Relaxed structures from a DFT study of interstitial Li at the perfect screw dislocation in Ge (Fd-3m)

They can include metastable forms and reference structures, such as a clean host or a free molecule. Learned potentials proposed many of the starting structures, and made any amorphous part.

The defect in the dipole's cell (Ge576Li, charge +1), relaxed in r2SCAN:
577
Lattice="21.2816 -19.7002 2.0054 20.7081 19.7002 -2.014 0 0 16.0607" pbc="T T T"
Ge 30.173 10.254 -1.005
Ge 27.838 9.484 -0.774
Ge 13.868 6.904 -0.659
Ge 13.874 9.362 -0.724
Ge 25.522 6.204 -0.561
Ge 16.19 10.207 -0.583
Ge 23.175 10.288 -0.566
Ge 25.487 13.591 -0.607
Ge 18.554 6.14 -0.488
Ge 20.868 6.985 -0.477
Ge 20.858 9.444 -0.522
Ge 16.19 12.667 -0.549
Ge 23.167 12.749 -0.514
Ge 18.504 13.508 -0.472
Ge 18.586 3.683 -0.342
Ge 18.479 15.966 -0.336
Ge 20.785 16.823 -0.313
Ge 20.72 19.278 -0.056
Ge 14.189 -0.473 0.048
Ge 16.446 0.382 -0.034
Ge 40.816 0.405 0.002
Ge 5.839 0.471 0.084
Ge 30.077 0.553 0.284
Ge 25.731 -3.687 0.385
Ge 14.112 -2.937 0.372
Ge 5.715 2.92 0.373
Ge 36.077 3.625 0.398
Ge 28.107 -2.855 0.467
Ge 33.763 2.76 0.521
Ge 8.048 3.669 0.628
Ge 11.825 -6.295 0.746
Ge 11.833 -3.875 0.667
Ge 8.047 6.148 0.731
Ge 30.466 -6.972 0.873
Ge 31.354 6.975 0.878
Ge 10.362 9.418 1.009
Ge 31.358 9.436 0.951
Ge 9.471 -6.986 1.083
Ge 10.361 6.951 1.09
Ge 32.78 -6.17 1.23
Ge 28.999 6.29 1.215
Ge 12.698 10.192 1.236
Ge 32.78 -3.691 1.333
Ge 29.004 3.87 1.296
Ge 26.677 10.292 1.286
Ge 26.674 12.76 1.347
Ge 7.064 -2.774 1.438
Ge 12.753 2.8 1.404
Ge 15.052 6.109 1.398
Ge 17.364 9.403 1.442
Ge 24.35 9.475 1.424
Ge 15.016 13.484 1.447
Ge 15.071 3.647 1.55
Ge 22.042 6.171 1.538
Ge 17.371 6.944 1.492
Ge 24.356 7.016 1.459
Ge 19.68 10.245 1.485
Ge 19.67 12.703 1.53
Ge 21.983 13.547 1.519
Ge 4.75 -3.641 1.562
Ge 35.113 -2.937 1.588
Ge 26.71 2.977 1.591
Ge 10.754 -0.566 1.672
Ge 19.759 2.86 1.702
Ge 22.065 3.711 1.678
Ge 21.951 16.004 1.663
Ge 34.99 -0.488 1.875
Ge 26.644 0.521 1.919
Ge 17.537 -0.453 2.035
Ge 24.373 -0.395 1.998
Ge 2.293 0.438 1.987
Ge 12.97 0.371 1.963
Ge 19.838 0.406 1.983
Ge 37.308 0.376 1.984
Ge 6.974 -0.34 2.115
Ge 20.041 -16.841 2.273
Ge 22.347 -15.986 2.296
Ge 22.152 -3.732 2.297
Ge 17.588 -2.909 2.276
Ge 24.443 -2.89 2.332
Ge 22.32 -13.528 2.432
Ge 19.94 -7.011 2.438
Ge 22.259 -6.184 2.448
Ge 15.281 -3.755 2.382
Li 26.798 -2.041 2.449
Ge 37.259 2.824 2.355
Ge 4.545 3.739 2.386
Ge 17.656 -12.768 2.475
Ge 24.635 -12.689 2.509
Ge 17.642 -10.308 2.527
Ge 24.631 -10.228 2.543
Ge 19.96 -9.469 2.483
Ge 15.298 -6.212 2.522
Ge 15.335 -13.607 2.567
Ge 26.955 -6.932 2.619
Ge 10.624 -2.892 2.613
Ge 12.985 -9.496 2.735
Ge 26.95 -9.39 2.684
Ge 12.985 -7.045 2.74
Ge 29.319 -3.656 2.703
Ge 32.558 3.649 2.66
Ge 29.29 -6.133 2.817
Ge 9.201 3.007 2.762
Ge 32.548 6.117 2.804
Ge 30.135 0.616 2.923
Ge 9.103 0.597 3.047
Ge 30.175 10.268 3.017
Ge 33.985 -7.054 3.235
Ge 8.298 -6.129 3.162
Ge 30.208 3.023 3.222
Ge 11.551 6.114 3.169
Ge 8.314 -3.654 3.282
Ge 11.553 3.643 3.314
Ge 27.846 7.023 3.29
Ge 13.866 9.399 3.298
Ge 27.844 9.484 3.274
Ge 31.631 -2.882 3.362
Ge 13.874 6.933 3.363
Ge 16.191 10.215 3.433
Ge 23.172 10.28 3.447
Ge 25.484 13.579 3.395
Ge 18.547 6.132 3.524
Ge 25.522 6.211 3.465
Ge 20.862 6.978 3.534
Ge 20.855 9.437 3.49
Ge 16.183 12.673 3.466
Ge 23.165 12.739 3.497
Ge 18.498 13.517 3.545
Ge 36.286 -3.758 3.591
Ge 3.546 -2.837 3.631
Ge 16.263 2.819 3.617
Ge 25.534 3.753 3.606
Ge 38.593 -2.912 3.694
Ge 23.233 2.895 3.709
Ge 18.574 3.672 3.669
Ge 18.473 15.976 3.684
Ge 20.778 16.827 3.707
Ge 38.538 -0.454 3.935
Ge 28.026 -0.271 3.928
Ge 3.38 -0.393 3.984
Ge 21.001 -0.419 4.021
Ge 16.307 0.373 3.988
Ge 23.285 0.44 3.997
Ge 33.978 0.376 4.012
Ge 40.839 0.402 3.989
Ge 20.696 19.28 3.988
Ge 13.988 -0.489 4.098
Ge 5.638 0.459 4.066
Ge 23.523 -16.809 4.275
Ge 18.864 -16.028 4.317
Ge 18.75 -3.734 4.304
Ge 21.052 -2.872 4.293
Ge 31.764 -0.564 4.311
Ge 18.784 -6.192 4.44
Ge 25.733 -3.66 4.446
Ge 14.109 -2.937 4.386
Ge 5.713 2.921 4.39
Ge 36.072 3.647 4.428
Ge 18.833 -13.568 4.461
Ge 25.808 -13.505 4.52
Ge 21.15 -12.723 4.451
Ge 21.137 -10.263 4.494
Ge 23.458 -9.423 4.536
Ge 16.47 -7.031 4.517
Ge 23.447 -6.96 4.487
Ge 14.169 -12.785 4.625
Ge 16.478 -9.49 4.551
Ge 25.774 -6.128 4.581
Ge 11.777 -3.687 4.643
Ge 28.098 -2.779 4.605
Ge 33.753 2.803 4.573
Ge 28.129 -12.691 4.694
Ge 14.163 -10.33 4.692
Ge 28.13 -10.233 4.709
Ge 11.78 -6.166 4.748
Ge 7.992 3.858 4.684
Ge 8.002 6.278 4.763
Ge 30.472 -6.989 4.892
Ge 31.359 6.955 4.882
Ge 30.459 -9.451 4.964
Ge 10.367 9.427 5.026
Ge 31.356 9.421 4.961
Ge 9.465 -6.965 5.11
Ge 10.357 6.966 5.099
Ge 32.825 -6.298 5.229
Ge 29.044 6.157 5.246
Ge 32.837 -3.878 5.306
Ge 12.695 10.211 5.282
Ge 26.659 10.317 5.3
Ge 7.074 -2.816 5.419
Ge 29.048 3.678 5.356
Ge 15.051 6.092 5.41
Ge 24.344 9.476 5.441
Ge 26.657 12.773 5.367
Ge 12.764 2.761 5.451
Ge 17.37 6.938 5.508
Ge 24.346 7.017 5.477
Ge 17.364 9.4 5.455
Ge 19.683 10.242 5.498
Ge 19.675 12.703 5.54
Ge 15.018 13.485 5.471
Ge 21.991 13.55 5.53
Ge 4.756 -3.661 5.563
Ge 35.116 -2.937 5.6
Ge 26.713 2.937 5.617
Ge 15.08 3.625 5.569
Ge 22.033 6.174 5.552
Ge 9.072 0.551 5.688
Ge 19.751 2.86 5.713
Ge 22.057 3.715 5.691
Ge 21.962 16.011 5.673
Ge 35.192 -0.474 5.926
Ge 26.821 0.492 5.932
Ge 17.533 -0.456 6
Ge 6.857 -0.388 5.979
Ge 24.508 -0.387 6.009
Ge 19.816 0.405 5.971
Ge 37.45 0.377 6.007
Ge 12.853 0.326 6.127
Ge 2.289 0.436 6.055
Ge 20.048 -16.845 6.283
Ge 22.354 -15.996 6.306
Ge 22.24 -3.694 6.326
Ge 17.579 -2.91 6.285
Ge 22.327 -13.536 6.446
Ge 15.276 -3.761 6.401
Ge 24.549 -2.83 6.385
Ge 37.281 2.821 6.36
Ge 4.542 3.738 6.399
Ge 17.659 -12.755 6.494
Ge 24.642 -12.695 6.524
Ge 17.649 -10.296 6.545
Ge 19.967 -9.456 6.502
Ge 19.955 -6.997 6.458
Ge 15.297 -6.218 6.529
Ge 22.271 -6.153 6.469
Ge 15.341 -13.593 6.596
Ge 24.631 -10.237 6.559
Ge 26.948 -6.96 6.634
Ge 9.202 2.874 6.629
Ge 12.978 -9.495 6.719
Ge 26.958 -9.426 6.693
Ge 12.976 -7.035 6.704
Ge 29.295 -3.685 6.73
Ge 32.512 3.641 6.71
Ge 29.276 -6.155 6.826
Ge 10.626 -3.02 6.776
Ge 32.525 6.116 6.83
Ge 31.725 -0.609 6.951
Ge 30.173 10.254 7.026
Ge 10.725 -0.611 7.061
Ge 8.277 -6.125 7.188
Ge 31.644 -3.019 7.235
Ge 11.531 6.108 7.176
Ge 33.979 -7.032 7.303
Ge 8.275 -3.656 7.331
Ge 11.513 3.635 7.297
Ge 27.835 7.034 7.253
Ge 13.874 9.362 7.306
Ge 27.838 9.484 7.257
Ge 30.203 2.881 7.384
Ge 13.868 6.904 7.37
Ge 16.191 10.207 7.447
Ge 25.487 13.591 7.424
Ge 18.554 6.14 7.542
Ge 25.522 6.204 7.473
Ge 20.858 9.444 7.508
Ge 23.175 10.289 7.465
Ge 16.19 12.667 7.481
Ge 23.167 12.75 7.516
Ge 36.283 -3.758 7.604
Ge 3.568 -2.841 7.636
Ge 16.281 2.828 7.643
Ge 25.531 3.748 7.618
Ge 20.868 6.984 7.553
Ge 18.504 13.508 7.558
Ge 38.586 -2.91 7.72
Ge 23.227 2.897 7.716
Ge 18.586 3.683 7.688
Ge 18.48 15.966 7.694
Ge 20.785 16.823 7.717
Ge 33.856 0.327 7.877
Ge 38.535 -0.457 8.004
Ge 3.521 -0.393 8.006
Ge 20.978 -0.421 8.01
Ge 27.858 -0.381 8.046
Ge 16.446 0.382 7.997
Ge 23.277 0.44 7.961
Ge 40.816 0.405 8.033
Ge 20.72 19.278 7.974
Ge 14.189 -0.473 8.078
Ge 5.839 0.471 8.114
Ge 23.516 -16.807 8.302
Ge 18.876 -16.021 8.327
Ge 18.75 -3.727 8.313
Ge 21.055 -2.874 8.29
Ge 30.076 0.556 8.325
Ge 25.749 -3.669 8.445
Ge 14.112 -2.937 8.403
Ge 5.715 2.919 8.403
Ge 36.077 3.626 8.429
Ge 18.841 -13.564 8.473
Ge 25.81 -13.504 8.544
Ge 21.154 -12.722 8.461
Ge 21.141 -10.264 8.506
Ge 23.459 -9.424 8.549
Ge 16.462 -7.03 8.534
Ge 23.448 -6.965 8.5
Ge 18.777 -6.187 8.453
Ge 14.15 -12.774 8.644
Ge 16.472 -9.49 8.568
Ge 25.768 -6.13 8.596
Ge 28.061 -2.811 8.6
Ge 33.763 2.76 8.554
Ge 14.145 -10.306 8.706
Ge 11.833 -3.875 8.697
Ge 8.048 3.669 8.659
Ge 28.123 -12.669 8.762
Ge 28.127 -10.216 8.756
Ge 11.825 -6.295 8.777
Ge 8.047 6.148 8.762
Ge 30.469 -6.979 8.908
Ge 31.351 6.973 8.908
Ge 30.465 -9.446 8.982
Ge 10.364 9.415 9.04
Ge 31.358 9.434 8.982
Ge 9.472 -6.985 9.114
Ge 10.362 6.948 9.12
Ge 28.998 6.283 9.247
Ge 32.782 -6.17 9.261
Ge 28.988 3.864 9.328
Ge 12.699 10.191 9.267
Ge 26.677 10.292 9.317
Ge 32.787 -3.692 9.369
Ge 12.753 2.8 9.434
Ge 15.052 6.109 9.428
Ge 26.674 12.76 9.378
Ge 7.064 -2.774 9.468
Ge 17.372 6.944 9.523
Ge 24.355 7.018 9.491
Ge 17.364 9.403 9.472
Ge 24.35 9.476 9.455
Ge 19.68 10.244 9.515
Ge 15.017 13.483 9.477
Ge 21.983 13.547 9.549
Ge 4.75 -3.641 9.593
Ge 35.117 -2.937 9.62
Ge 26.709 2.928 9.623
Ge 15.071 3.647 9.58
Ge 22.041 6.172 9.569
Ge 19.67 12.703 9.56
Ge 10.754 -0.566 9.703
Ge 19.759 2.859 9.732
Ge 22.064 3.712 9.709
Ge 21.951 16.004 9.694
Ge 34.99 -0.488 9.907
Ge 24.375 -0.397 10.026
Ge 2.293 0.438 10.017
Ge 12.971 0.372 9.993
Ge 19.838 0.406 10.012
Ge 37.308 0.376 10.014
Ge 26.63 0.465 9.953
Ge 17.538 -0.453 10.065
Ge 6.974 -0.34 10.145
Ge 20.042 -16.84 10.304
Ge 22.347 -15.985 10.326
Ge 22.23 -3.702 10.331
Ge 17.59 -2.909 10.306
Ge 15.283 -3.755 10.412
Ge 24.534 -2.844 10.376
Ge 37.259 2.824 10.385
Ge 4.545 3.739 10.417
Ge 22.321 -13.527 10.463
Ge 17.657 -12.766 10.505
Ge 24.636 -12.688 10.54
Ge 19.964 -9.463 10.513
Ge 19.95 -7.003 10.468
Ge 22.264 -6.159 10.478
Ge 15.336 -13.607 10.598
Ge 17.646 -10.305 10.557
Ge 24.633 -10.228 10.574
Ge 15.298 -6.212 10.552
Ge 10.623 -2.892 10.643
Ge 26.95 -9.385 10.715
Ge 26.956 -6.927 10.65
Ge 29.319 -3.659 10.72
Ge 32.55 3.643 10.691
Ge 12.985 -9.496 10.765
Ge 12.986 -7.046 10.771
Ge 29.293 -6.132 10.845
Ge 9.201 3.007 10.793
Ge 32.546 6.112 10.833
Ge 30.103 0.6 10.964
Ge 30.175 10.268 11.047
Ge 9.103 0.597 11.077
Ge 8.299 -6.129 11.193
Ge 30.199 3.009 11.247
Ge 11.551 6.114 11.2
Ge 33.986 -7.055 11.266
Ge 8.314 -3.654 11.313
Ge 11.553 3.643 11.345
Ge 27.844 7.023 11.318
Ge 13.867 9.399 11.329
Ge 27.844 9.483 11.304
Ge 31.626 -2.89 11.391
Ge 13.874 6.933 11.394
Ge 25.483 13.579 11.426
Ge 25.523 6.206 11.494
Ge 20.855 9.437 11.52
Ge 16.192 10.214 11.464
Ge 23.171 10.28 11.478
Ge 16.184 12.673 11.497
Ge 23.165 12.74 11.528
Ge 36.29 -3.759 11.621
Ge 16.263 2.82 11.647
Ge 25.538 3.749 11.623
Ge 18.546 6.132 11.555
Ge 20.862 6.978 11.564
Ge 18.498 13.516 11.576
Ge 38.595 -2.912 11.725
Ge 3.546 -2.837 11.662
Ge 23.235 2.897 11.738
Ge 18.574 3.673 11.699
Ge 18.473 15.976 11.715
Ge 20.778 16.827 11.738
Ge 27.974 -0.336 11.899
Ge 38.539 -0.454 11.965
Ge 3.38 -0.393 12.015
Ge 16.308 0.373 12.018
Ge 23.281 0.443 12.017
Ge 33.973 0.373 12.042
Ge 40.84 0.402 12.019
Ge 20.696 19.28 12.018
Ge 13.989 -0.489 12.128
Ge 21.001 -0.421 12.051
Ge 5.638 0.459 12.096
Ge 23.523 -16.809 12.305
Ge 18.864 -16.028 12.347
Ge 18.757 -3.733 12.33
Ge 21.062 -2.876 12.303
Ge 31.757 -0.566 12.33
Ge 25.738 -3.649 12.447
Ge 14.108 -2.937 12.415
Ge 5.713 2.921 12.42
Ge 18.833 -13.568 12.491
Ge 25.808 -13.505 12.549
Ge 21.15 -12.723 12.481
Ge 21.138 -10.262 12.523
Ge 16.471 -7.031 12.547
Ge 23.449 -6.96 12.51
Ge 18.785 -6.191 12.468
Ge 28.05 -2.775 12.549
Ge 36.071 3.646 12.458
Ge 16.478 -9.49 12.581
Ge 23.458 -9.422 12.565
Ge 25.768 -6.116 12.608
Ge 33.752 2.801 12.601
Ge 14.167 -12.787 12.655
Ge 28.129 -12.691 12.724
Ge 14.163 -10.332 12.722
Ge 28.131 -10.234 12.738
Ge 11.776 -3.687 12.673
Ge 7.992 3.858 12.715
Ge 11.78 -6.166 12.778
Ge 8.002 6.278 12.793
Ge 30.473 -6.996 12.918
Ge 31.358 6.953 12.912
Ge 30.46 -9.455 12.993
Ge 31.355 9.42 12.99
Ge 9.465 -6.966 13.14
Ge 10.357 6.967 13.13
Ge 10.367 9.428 13.057
Ge 32.825 -6.299 13.259
Ge 32.843 -3.879 13.332
Ge 29.043 6.155 13.274
Ge 12.695 10.211 13.313
Ge 26.659 10.317 13.33
Ge 7.074 -2.816 13.45
Ge 29.045 3.676 13.379
Ge 15.051 6.092 13.441
Ge 26.657 12.773 13.397
Ge 12.764 2.761 13.482
Ge 17.37 6.938 13.539
Ge 24.346 7.017 13.504
Ge 17.364 9.4 13.486
Ge 24.344 9.476 13.471
Ge 19.683 10.243 13.529
Ge 15.018 13.484 13.502
Ge 4.756 -3.661 13.594
Ge 35.119 -2.938 13.63
Ge 26.713 2.926 13.634
Ge 15.08 3.625 13.599
Ge 22.033 6.174 13.583
Ge 19.675 12.703 13.571
Ge 21.991 13.55 13.561
Ge 9.072 0.551 13.718
Ge 19.752 2.861 13.743
Ge 22.057 3.715 13.719
Ge 21.962 16.011 13.704
Ge 26.826 0.477 13.923
Ge 17.533 -0.455 14.031
Ge 35.191 -0.476 13.954
Ge 6.857 -0.388 14.009
Ge 24.51 -0.387 14.027
Ge 19.816 0.406 13.999
Ge 37.448 0.376 14.036
Ge 2.289 0.436 14.086
Ge 12.853 0.326 14.157
Ge 20.048 -16.845 14.313
Ge 22.354 -15.996 14.336
Ge 22.237 -3.696 14.344
Ge 17.578 -2.91 14.308
Ge 15.275 -3.761 14.429
Ge 24.544 -2.833 14.388
Ge 37.281 2.82 14.389
Ge 4.542 3.738 14.43
Ge 22.327 -13.536 14.475
Ge 17.658 -12.756 14.524
Ge 19.966 -9.457 14.531
Ge 19.953 -6.998 14.486
Ge 22.27 -6.155 14.492
Ge 15.34 -13.594 14.626
Ge 24.642 -12.695 14.554
Ge 17.648 -10.297 14.574
Ge 24.631 -10.237 14.586
Ge 15.297 -6.219 14.558
Ge 29.312 -3.689 14.637
Ge 12.978 -9.496 14.748
Ge 26.958 -9.425 14.722
Ge 12.975 -7.036 14.734
Ge 26.947 -6.959 14.652
Ge 9.202 2.874 14.66
Ge 32.513 3.64 14.738
Ge 29.275 -6.154 14.848
Ge 10.626 -3.02 14.806
Ge 32.524 6.116 14.859
Ge 31.727 -0.611 14.969
Ge 10.725 -0.611 15.092
Ge 8.277 -6.125 15.218
Ge 11.53 6.109 15.207
Ge 33.979 -7.032 15.332
Ge 31.641 -3.02 15.255
Ge 11.512 3.635 15.328
Ge 27.836 7.034 15.281
Ge 8.275 -3.656 15.362
Ge 30.202 2.88 15.406
Ge 36.282 -3.759 15.635
Ge 25.529 3.747 15.63
Ge 3.567 -2.841 15.667
Ge 16.281 2.828 15.674
Ge 23.226 2.895 15.746
Ge 38.586 -2.91 15.751
Ge 33.855 0.325 15.906
Ge 38.534 -0.457 16.034
Ge 3.521 -0.392 16.037
Ge 20.978 -0.417 16.042
Ge 23.283 0.436 15.979
Ge 27.857 -0.384 16.059
Ge 23.516 -16.807 16.332
Ge 18.738 -3.73 16.339
Ge 21.04 -2.873 16.299
Ge 18.876 -16.022 16.357
Ge 18.84 -13.565 16.502
Ge 21.154 -12.724 16.491
Ge 21.139 -10.266 16.536
Ge 23.444 -6.97 16.523
Ge 18.775 -6.19 16.481
Ge 25.81 -13.503 16.574
Ge 16.471 -9.491 16.598
Ge 23.458 -9.429 16.578
Ge 16.459 -7.032 16.563
Ge 25.768 -6.146 16.622
Ge 14.149 -12.775 16.674
Ge 14.144 -10.307 16.735
Ge 28.124 -12.669 16.792
Ge 28.127 -10.215 16.784
Ge 30.463 -9.441 17.012
